DFT results

r2SCAN predicts that HgMg₅O₆ (space group P4/mmm) has a computed E_gap of 0.00 eV.
N12-SX predicts that AuF₆Fe (space group R3̄) ((101̄0) biaxial strain, ε = -0.8%) has a computed E_gap of 2.43 eV.
HSE06 predicts that Ta₂V (space group I4/mmm) has a computed E_gap of 0.00 eV.
evGW0@r²SCAN gives Ga₅P₄Sb (space group I4̄m2) a computed E_gap of 1.64 eV.
PBEsol+DMFT predicts that BaFeO₃ (space group Pm3̄m) (-2.25% (001) biaxial strain, out-of-plane dimension fixed) has a computed E_gap of 0.00 eV.
WC gives CdHg₃SSe₃ (space group R3m) a computed E_gap of 0.00 eV.
DSH+SOC gives thortveitite-type Ge₂O₇Sc₂ ((100) biaxial strain, ε = -1.5%) a computed E_gap of 8.01 eV.
HSE03 predicts that Ag₃Au₂La₄Zn₃ (space group Fmm2) has a computed E_gap of 0.00 eV.